{"formula": "(20-1)-oriented Co2GeSi surface", "sg": "P2_1", "case": "nonmagnetic calculation", "xc": "r2SCAN", "specific surface energy [J/m^2]": 1.75}
{"formula": "(0001)-oriented Mg2Cu3Ge surface", "sg": "P6_3/mmc", "xc": "r2SCAN", "specific surface energy [J/m^2]": 1.35}
{"formula": "Sc6MoO12", "sg": "R-3", "case": "(21-31) surface", "xc": "r2SCAN", "specific surface energy [J/m^2]": 1.02}
{"formula": "(310)-oriented Sc3AsS3 surface", "sg": "Pm-3m", "xc": "r2SCAN", "specific surface energy [J/m^2]": 0.75}
{"formula": "(110)-oriented Li2MgSnSe4 surface", "sg": "Aem2", "xc": "r²SCAN+rVV10", "specific surface energy [J/m^2]": 0.57}
{"formula": "(100)-oriented TlIn2F7 surface", "sg": "Cmmm", "xc": "r²SCAN+rVV10", "specific surface energy [J/m^2]": 0.51}
{"formula": "Ca2CdO3", "sg": "Fddd", "case": "(010) surface", "xc": "r2SCAN", "specific surface energy [J/m^2]": 0.77}
{"formula": "(10-11)-oriented CuBe4AlO6 surface", "sg": "P6_3/mmc", "xc": "r²SCAN+U", "remark": "may be polar", "specific surface energy [J/m^2]": 1.74}
{"formula": "(11-1)-oriented Se5S surface", "sg": "C2", "xc": "r²SCAN+rVV10", "remark": "may be polar", "specific surface energy [J/m^2]": 0.22}
{"formula": "(021)-oriented Ca3Dy2O6 surface", "sg": "C2/m", "xc": "r2SCAN", "specific surface energy [J/m^2]": 0.99}
{"formula": "(10-11)-oriented hexagonal magnesium diboride surface", "xc": "r²SCAN+rVV10", "specific surface energy [J/m^2]": 2.09}
{"formula": "(110)-oriented LiMg3Pd8Sn4 surface", "sg": "Pm-3m", "xc": "r2SCAN", "specific surface energy [J/m^2]": 0.98}
{"formula": "(20-21)-oriented Sr2AgAsTe surface", "sg": "P6_3/mmc", "xc": "r²SCAN+rVV10", "remark": "may be polar", "specific surface energy [J/m^2]": 0.83}
{"formula": "lutetium oxysulfide (Lu2O2S)", "sg": "P6_3/mmc", "case": "(10-10) surface plane", "xc": "r2SCAN", "remark": "may be polar", "specific surface energy [J/m^2]": 2.06}
{"formula": "(152)-oriented CsAgHfTe3 surface", "sg": "Cmcm", "xc": "r²SCAN+rVV10", "specific surface energy [J/m^2]": 0.44}
{"formula": "(130)-oriented CsGaTe2 surface", "sg": "C2/c", "xc": "r2SCAN", "specific surface energy [J/m^2]": 0.13}
{"formula": "(001)-oriented AgZn2AlS4 surface", "sg": "I-42m", "xc": "r2SCAN", "specific surface energy [J/m^2]": 0.63}
{"formula": "AgHF2", "sg": "I4/mcm", "case": "(100) surface", "xc": "r2SCAN", "specific surface energy [J/m^2]": 0.31}
{"formula": "(11-20)-oriented Mg2Mo3O8 surface", "sg": "P6_3mc", "xc": "r2SCAN", "specific surface energy [J/m^2]": 1.47}
{"formula": "(100)-oriented CsAgZrS3 surface", "sg": "P2_1/m", "xc": "r²SCAN+rVV10", "specific surface energy [J/m^2]": 0.50}
{"formula": "(10-1)-oriented Sc8WN10 surface", "sg": "C2/m", "xc": "r2SCAN", "specific surface energy [J/m^2]": 1.36}
{"formula": "(011)-oriented BaSrI4 surface", "sg": "P2_12_12_1", "xc": "r²SCAN+rVV10", "specific surface energy [J/m^2]": 0.32}
{"formula": "(11-20)-oriented Ca3SiO surface", "sg": "R-3m", "xc": "r2SCAN", "remark": "may be polar", "specific surface energy [J/m^2]": 1.36}
{"formula": "Fe3Co2B3", "sg": "I-42m", "case": "(103) surface", "xc": "r2SCAN", "specific surface energy [J/m^2]": 2.51}
{"formula": "(001)-oriented Y3Zr2PbSn2 surface", "sg": "Cmcm", "xc": "r2SCAN", "specific surface energy [J/m^2]": 1.21}
{"formula": "(10-17)-oriented Sc2ON surface", "sg": "R-3m", "xc": "r2SCAN", "specific surface energy [J/m^2]": 1.58}
{"formula": "(121)-oriented Hf3Ge2As4 surface", "sg": "Pnma", "xc": "r²SCAN+rVV10", "specific surface energy [J/m^2]": 1.39}
{"formula": "(100)-oriented Hf5BN4 surface", "sg": "I4/m", "xc": "r2SCAN", "specific surface energy [J/m^2]": 2.18}
{"formula": "(100)-oriented CaPbBi2Mn4Al2O16 surface", "sg": "Pm", "xc": "r²SCAN+U+rVV10", "specific surface energy [J/m^2]": 0.47}
{"formula": "cadmium hafnate (CdHfO3)", "sg": "Pnma", "case": "(112) surface plane", "xc": "r2SCAN", "specific surface energy [J/m^2]": 1.39}
{"formula": "(101)-oriented Pr3Sm2Ge3 surface", "sg": "I4cm", "xc": "r2SCAN", "specific surface energy [J/m^2]": 0.96}
{"formula": "(031)-oriented Ti3Ta5Ir8Cu3Si8 surface", "sg": "Amm2", "xc": "r2SCAN", "remark": "may be polar", "specific surface energy [J/m^2]": 2.16}